DFT results

We ran hybrid DFT (HSE06) on near-interface Au_Si–H complex in HfO₂/SiO₂/Si₀.₇₅Ge₀.₂₅(001) with Si₀.₇₅Ge₀.₂₅ strained to Si (3.0 Å into the Si0.75Ge0.25 from interface 1, the upper (001) face of Si0.75Ge0.25 against SiO2) (remark: one site in one model; shallow levels aren't counted) and found that its stable charge with the Fermi level at the VBM of Si0.75Ge0.25 is 0.00 e and its stable charge with the Fermi level at the CBM of Si0.75Ge0.25 is -1 e.